Relaxed structures from a DFT study of Ta on Hf's site near the interface of monoclinic HfO2(001) on amorphous SiO2

They can include metastable forms and reference structures, such as a clean host or a free molecule. Learned potentials proposed many of the starting structures, and made any amorphous part.

A periodic cell (Hf99O356Si78Ta, charge +1), relaxed in HSE06:
534
Lattice="11.5873 11.5557 0 -11.3424 11.5557 0 0 0 26.6217" pbc="T T T"
O -0.951 1.834 0.106
O 0.53 4.088 0.07
O 2.899 8.61 0.07
O -3.502 8.819 0.102
O 7.935 8.825 0.095
O -7.986 11.344 0.101
O 3.45 11.315 0.087
O -0.839 13.383 0.11
O 0.655 15.636 0.056
O 3.01 20.206 0.092
O 1.307 18.301 0.215
O 1.264 6.731 0.27
O 6.281 15.702 0.315
O -5.18 15.78 0.326
O -1.832 5.294 0.531
O 0.61 9.301 0.515
O 2.911 13.845 0.518
O -8.547 13.877 0.521
O -1.697 16.86 0.516
O 0.723 20.871 0.513
O -3.879 11.816 0.621
O 7.59 11.812 0.615
Hf -5.768 11.403 0.684
Hf 5.704 11.419 0.67
O -6.011 7.019 0.76
O 5.33 7.104 0.79
Ta 3.541 6.816 0.944
Hf -1.467 9.012 0.985
Hf 3.667 18.338 0.951
Hf -1.323 20.577 0.966
Hf 0.791 2.229 1.233
Hf 0.913 13.788 1.222
Hf -3.71 4.483 1.258
Hf -3.554 16.043 1.251
Hf -2.21 12.339 1.409
Hf 9.256 12.347 1.409
Hf 4.847 14.747 1.393
Hf -6.595 14.77 1.392
Hf 2.408 10.105 1.541
Hf 0.111 5.572 1.608
Hf -9.045 10.104 1.556
Hf 0.26 17.145 1.584
O 3.624 5.044 1.716
Hf -4.645 7.99 1.679
Hf 6.855 8.02 1.693
O -10.136 11.875 1.782
O 1.324 11.858 1.774
O -3.027 14.236 1.814
O 8.438 14.237 1.818
O 3.74 16.456 1.76
O -5.6 9.737 1.889
O 5.872 9.734 1.89
O -0.828 7.352 2.017
O -0.715 18.914 2.005
O -1.326 10.683 2.402
O 10.132 10.687 2.401
O -5.876 13.032 2.353
O 5.583 12.987 2.358
O -3.611 17.731 2.434
O -3.723 6.167 2.467
O 3.291 8.256 2.492
O 1.031 15.333 2.542
O 0.911 3.773 2.555
O -8.175 8.365 2.568
O -0.642 1.742 2.74
O -2.845 8.666 2.719
O 8.601 8.67 2.711
O -0.509 13.292 2.739
O 3.848 10.921 2.791
O -7.595 10.977 2.782
O -5.035 15.574 2.825
O 6.426 15.567 2.831
O 1.804 17.828 2.82
O 1.631 6.247 2.869
O -1.152 5.107 3.232
O 3.669 14.405 3.229
O -7.79 14.464 3.193
O -1.023 16.67 3.218
O 1.282 9.726 3.267
O -3.194 12.111 3.281
O 8.265 12.109 3.279
O 1.381 21.3 3.271
O -5.574 7.586 3.492
O 5.896 7.579 3.473
Hf 2.587 4.631 3.746
Hf -1.98 6.969 3.719
Hf -11.12 11.557 3.659
Hf 0.343 11.551 3.659
Hf -4.186 13.847 3.692
Hf 7.269 13.843 3.694
Hf 2.747 16.173 3.698
Hf -1.837 18.524 3.714
Hf 4.852 9.342 3.755
Hf -6.624 9.359 3.751
Hf -7.373 12.638 4.019
Hf 4.093 12.601 4.032
Hf 1.746 7.922 4.142
Hf -2.797 10.3 4.106
Hf 8.67 10.306 4.107
Hf 1.9 19.49 4.134
Hf -0.616 3.345 4.171
Hf -5.151 5.69 4.181
Hf -0.478 14.907 4.158
Hf -5.028 17.24 4.18
O 2.063 12.338 4.407
O -9.401 12.37 4.399
O -2.611 3.029 4.516
O 4.316 5.392 4.475
O -4.807 10.033 4.46
O 6.653 10.02 4.46
O -2.482 14.595 4.506
O 4.445 16.946 4.479
O -0.246 7.551 4.58
O -0.112 19.115 4.562
O -0.913 10.552 5.046
O 10.548 10.562 5.045
O -5.483 12.883 5.024
O 5.984 12.869 5.031
O 1.304 3.648 5.11
O -3.248 5.931 5.12
O 3.632 8.257 5.127
O 1.433 15.193 5.099
O -3.125 17.491 5.103
O -7.816 8.258 5.159
O -0.303 1.471 5.34
O -7.085 10.736 5.344
O 4.386 10.718 5.348
O -0.183 13.022 5.332
O 2.071 6.075 5.431
O -2.513 8.387 5.373
O -4.732 15.342 5.384
O 6.729 15.334 5.388
O 2.193 17.636 5.411
O -2.382 19.944 5.364
O 1.359 8.961 5.923
O -3.181 11.303 5.921
O 8.28 11.303 5.918
O -7.747 13.63 5.88
O 3.721 13.595 5.895
O -0.841 15.944 5.948
O 1.489 20.53 5.915
O -0.969 4.381 5.962
O -5.508 6.593 6.05
O 5.957 6.603 6.037
Hf 1.599 1.74 6.293
Hf -5.182 10.964 6.297
Hf 6.282 10.964 6.303
Hf 1.719 13.295 6.287
Hf -2.855 15.614 6.349
Hf -0.484 20.177 6.345
Hf -2.987 4.056 6.357
Hf 3.934 6.358 6.384
Hf -0.619 8.621 6.356
Hf 4.052 17.914 6.38
Hf -8.354 9.659 6.746
Hf 3.103 9.657 6.742
Hf -1.436 11.978 6.716
Hf 10.027 11.977 6.72
Hf -6.021 14.314 6.719
Hf 5.439 14.309 6.72
Hf 0.765 5.067 6.811
Hf -3.769 7.35 6.799
Hf 0.899 16.623 6.791
Hf -3.64 18.908 6.791
O 2.136 11.443 7.036
O -9.323 11.451 7.036
O 4.374 4.541 7.144
O -4.75 9.127 7.101
O 6.72 9.127 7.101
O -2.368 13.795 7.13
O 9.094 13.793 7.137
O 4.488 16.089 7.139
O -0.149 6.858 7.247
O -0.023 18.414 7.233
O -0.587 10.279 7.644
O -0.463 21.834 7.642
O 1.649 3.353 7.715
O -5.136 12.609 7.651
O 6.33 12.605 7.656
O 1.774 14.908 7.708
O -2.895 5.655 7.772
O -7.464 7.959 7.765
O 4.001 7.962 7.751
O -2.771 17.213 7.76
O 0.104 1.287 7.95
O -6.679 10.52 7.929
O 4.786 10.518 7.929
O 0.229 12.843 7.945
O 2.452 5.914 8.046
O -2.112 8.193 8.034
O -4.319 15.18 7.99
O 7.143 15.178 7.995
O 2.573 17.47 8.037
O -1.987 19.747 8.028
O 2.012 9.302 8.505
O -2.517 11.638 8.514
O 8.946 11.634 8.514
O -7.068 13.986 8.527
O 4.401 13.987 8.534
O 2.133 20.859 8.503
O -0.311 4.707 8.625
O -0.186 16.262 8.611
O -4.799 7.036 8.679
O 6.664 7.034 8.669
Hf -5.798 8.808 8.944
Hf 5.668 8.807 8.941
Hf -10.375 11.112 8.878
Hf 1.089 11.113 8.878
Hf -3.431 13.428 8.904
Hf 8.033 13.426 8.908
Hf 3.324 4.208 8.981
Hf 3.447 15.763 8.976
Hf -1.238 6.514 9.08
Hf -1.109 18.067 9.069
Hf -6.643 12.154 9.287
Hf 4.823 12.153 9.288
Hf 0.158 2.89 9.383
Hf -4.367 5.206 9.444
Hf -2.089 9.834 9.364
Hf 9.377 9.829 9.363
Hf 0.281 14.449 9.375
Hf -4.244 16.763 9.438
Hf 2.487 7.555 9.46
Hf 2.613 19.11 9.457
O -4.075 9.539 9.728
O 7.39 9.533 9.729
O -8.637 11.816 9.663
O 2.828 11.815 9.662
O -1.828 2.434 9.872
O 0.527 7.098 9.929
O -1.705 13.993 9.865
O -6.247 16.446 9.862
O 5.217 16.447 9.862
O 0.651 18.655 9.921
O -0.208 10.136 10.201
O -4.757 12.402 10.249
O -0.086 21.692 10.199
O 2.021 3.182 10.307
O 6.708 12.4 10.253
O 2.143 14.738 10.302
O -2.502 5.375 10.397
O -7.038 7.739 10.388
O 4.425 7.738 10.381
O -2.378 16.929 10.386
O 0.466 0.992 10.549
O -6.328 10.231 10.512
O 5.138 10.23 10.511
O 0.588 12.549 10.546
O -4.005 14.847 10.528
O 7.46 14.846 10.533
O 2.836 5.601 10.64
O 2.957 17.159 10.634
O -1.771 7.914 10.73
O -1.648 19.469 10.725
O 2.11 8.829 11.108
O 8.969 10.95 11.135
O -2.496 10.952 11.136
O -7.026 13.182 11.062
O 4.438 13.179 11.064
O 2.234 20.386 11.105
O -0.091 15.425 11.248
O -0.213 3.865 11.257
O -4.751 6.117 11.514
Hf -9.022 12.767 11.531
Hf 2.442 12.767 11.528
O -4.626 17.675 11.508
Hf -2.249 3.622 11.593
Hf 4.71 5.921 11.63
Hf -4.404 10.459 11.605
Hf 7.061 10.458 11.605
Hf -2.126 15.179 11.585
Hf 4.831 17.477 11.63
Hf 0.114 8.245 11.718
Hf 0.237 19.8 11.712
Hf -0.709 11.532 11.834
Hf 10.755 11.531 11.834
Hf -5.215 13.756 11.794
Hf 6.249 13.755 11.798
Hf -7.611 9.464 11.9
Hf 3.854 9.466 11.898
Hf 1.552 4.593 12.039
Hf 1.675 16.148 12.032
O -8.445 11.137 12.337
O 3.018 11.137 12.336
Hf -3.059 7.03 12.395
O -3.946 8.758 12.373
O 7.522 8.759 12.375
Hf -2.934 18.586 12.392
O -6.333 15.416 12.487
O 5.131 15.414 12.491
O 1.462 6.868 12.578
O 1.585 18.422 12.572
O -0.454 9.834 12.707
O -0.329 21.387 12.704
O 2.543 2.892 12.849
O -1.71 13.206 12.793
O 9.755 13.204 12.796
O 2.663 14.446 12.844
O -4.139 12.228 12.875
O 7.326 12.226 12.877
O -7.46 7.699 12.992
O 4.007 7.699 12.989
O -3.73 14.626 13.037
O 7.735 14.623 13.041
O -2.122 4.943 13.087
O -6.012 10.511 13.084
O 5.452 10.51 13.084
O -1.998 16.5 13.079
O -0.985 7.066 13.178
O -10.653 12.203 13.153
O 0.812 12.205 13.153
O -0.861 18.622 13.174
O 3.285 5.386 13.274
O 3.406 16.939 13.271
Si -7.344 14.669 13.545
Si 4.116 14.666 13.545
Si 2.718 6.879 13.591
O -6.562 13.16 13.595
O 4.901 13.158 13.595
Si -3.096 13.26 13.644
Si 8.368 13.257 13.647
O 0.588 16.329 13.647
Si 2.838 18.432 13.589
O 0.465 4.775 13.654
Si -0.885 5.577 13.94
Si -0.761 17.132 13.934
Si -6.311 11.613 14.234
Si 5.153 11.611 14.235
O 1.602 9.822 14.267
O 1.723 21.373 14.266
O -3.401 6.929 14.368
O -3.274 18.477 14.366
Si -10.643 11.275 14.468
Si 0.823 11.28 14.47
O 2.311 7.409 15.064
O -0.681 11.013 15.062
O 10.781 11.007 15.056
O -7.549 11.067 15.071
O 3.918 11.061 15.073
O -7.436 15.081 15.057
O 4.01 15.067 15.06
O 2.428 18.958 15.063
O -3.146 13.236 15.265
O 8.318 13.235 15.268
O -5.207 11.808 15.383
O 6.257 11.81 15.382
O -1.064 5.373 15.537
Si 1.618 8.8 15.537
O -0.939 16.924 15.531
Si 1.74 20.351 15.536
O -2.494 9.097 15.563
O 8.97 9.089 15.563
O -9.84 11.954 15.721
O 1.631 11.962 15.719
Si -3.243 7.658 15.779
Si -3.116 19.203 15.778
O 0.074 8.641 15.959
Si -1.108 9.764 16.015
O 0.197 20.195 15.961
Si -0.988 21.316 16.012
Si -4.451 12.94 16.234
Si 7.009 12.945 16.234
Si -8.569 11.124 16.303
Si 2.897 11.129 16.304
O -4.697 7.871 16.424
O 6.77 7.853 16.422
O -5.342 14.292 16.442
O 6.119 14.298 16.433
Si -6.733 15.137 16.496
Si 4.726 15.139 16.493
O -9.002 9.594 16.675
O 2.458 9.6 16.678
O 4.783 5.154 16.799
O 4.893 16.714 16.781
O -2.449 6.873 16.983
O -2.319 18.42 16.982
Si -1.22 5.834 17.076
Si -1.09 17.381 17.071
O -1.225 10.311 17.512
O 10.235 10.313 17.507
O -7.815 14.519 17.509
O 3.656 14.524 17.522
O 0.139 6.556 17.573
O 4.569 7.711 17.648
O -7.939 11.876 17.571
O 3.53 11.881 17.57
O 0.271 18.1 17.567
O -6.891 7.707 17.663
O -4.131 12.328 17.692
O 7.324 12.336 17.695
Si -5.385 8.319 17.796
Si 6.076 8.322 17.782
Si 4.192 6.155 17.931
O -5.157 9.904 17.897
O 6.312 9.907 17.867
Si 4.32 17.705 17.932
O 2.612 5.997 18.107
O 2.742 17.55 18.123
O -1.453 4.665 18.217
O -1.32 16.208 18.209
Si -8.272 13.247 18.372
Si 3.2 13.248 18.38
O 1.497 1.713 18.698
Si -4.428 11.088 18.721
Si 7.031 11.084 18.711
O 1.628 13.265 18.712
Si 1.195 6.359 18.768
Si 1.32 17.913 18.771
Si -1.397 10.581 19.078
Si 10.061 10.582 19.073
O -4.81 7.689 19.189
O 6.64 7.71 19.188
O 4.945 5.688 19.28
O 5.092 17.217 19.263
O -2.993 10.691 19.376
O 8.465 10.69 19.368
O 10.862 11.927 19.444
O -0.595 11.925 19.45
O 1.325 7.704 19.634
O 1.44 19.263 19.63
Si -0.755 4.37 19.682
O 0.655 5.167 19.715
O -7.372 13.289 19.694
O 4.1 13.281 19.703
Si -0.629 15.92 19.679
O 0.776 16.723 19.719
Si 0.382 1.464 19.848
O -0.715 9.382 19.933
O -5.497 11.417 19.884
O 5.953 11.388 19.872
Si 0.512 13.015 19.861
O -0.598 20.94 19.928
O -0.451 2.827 19.998
O -0.321 14.38 20.009
Si -5.325 6.43 20.056
Si 6.126 6.453 20.058
O -4.089 5.445 20.323
O -3.982 17.021 20.316
Si 0.728 8.906 20.5
O -9.647 10.115 20.454
O 1.826 10.107 20.465
Si 0.846 20.467 20.496
Si 4.945 12.337 20.691
Si -6.528 12.351 20.689
O -1.67 4.862 20.926
O -1.56 16.415 20.909
O -10.159 12.549 21.198
O 1.308 12.537 21.212
Si -3.137 5.008 21.549
O -5.997 6.823 21.488
O 5.467 6.85 21.497
O -7.665 11.542 21.549
O -5.541 13.293 21.538
O 5.957 13.265 21.526
Si -3.022 16.577 21.533
Si -9.268 11.231 21.578
Si 2.205 11.222 21.59
O 3.807 11.535 21.559
O 5.353 15.75 21.997
O -6.141 15.779 22.014
O 0.553 8.462 22.055
O 7.876 15.145 22.148
O -3.611 15.167 22.136
O 0.673 20.029 22.051
Si -5.109 14.581 22.377
Si 6.376 14.553 22.376
Si 5.043 5.733 22.582
Si 5.162 17.255 22.569
O -3.166 6.186 22.687
O -3.04 17.757 22.67
O -9.747 10.605 23.018
O 1.73 10.583 23.03
O 3.671 17.377 23.114
O 3.564 5.886 23.164
Si 0.758 9.311 23.41
Si 0.875 20.885 23.404
O -5.458 5.84 23.858
O 6.192 14.03 23.908
O -5.273 14.071 23.916
O -5.324 17.412 23.864
Si -4.066 6.611 23.98
O -0.669 9.793 23.971
Si -3.925 18.18 23.97
O -0.56 21.364 23.952
O -4.343 8.174 24.244
O 7.132 8.185 24.234
O -1.195 12.24 24.337
O 10.282 12.256 24.335
O -0.167 2.974 24.42
O 1.722 4.739 24.416
O -0.115 14.537 24.424
O 1.842 16.207 24.366
O -3.167 10.404 24.501
O 8.291 10.427 24.497
Si 3.239 5.193 24.589
O 1.341 8.372 24.599
O -7.789 13.014 24.607
O 3.661 12.985 24.59
Si 3.346 16.721 24.564
O 1.465 19.966 24.596
O -0.758 5.477 24.766
Si -1.641 10.752 24.808
Si 9.821 10.768 24.798
O -0.611 17.059 24.758
Si -6.516 14.012 24.918
Si 4.938 13.984 24.9
O 4.272 15.441 24.946
O -7.192 15.471 24.971
Si 0.342 4.355 25.083
Si 0.461 15.906 25.066
Si -0.343 1.605 25.213
Si -0.243 13.162 25.21
O -3.309 6.051 25.304
Si -4.176 9.407 25.293
Si 7.284 9.423 25.281
O -3.176 17.604 25.289
O -5.501 10.193 25.727
O 5.951 10.197 25.712
O -10.189 12.626 25.692
O 1.26 12.635 25.678
O 3.564 17.767 25.716
Si -1.774 6.205 25.782
O 3.493 6.221 25.78
Si -1.64 17.775 25.768
O -1.258 7.692 26.032
Si 2.895 12.649 25.979
Si -8.557 12.667 25.994
O -1.185 19.28 26.008
Si 1.374 8.201 26.196
Si 1.514 19.777 26.191
O -1.479 10.749 26.426
O 9.98 10.762 26.417
O -6.104 13.424 26.39
O 5.338 13.376 26.371
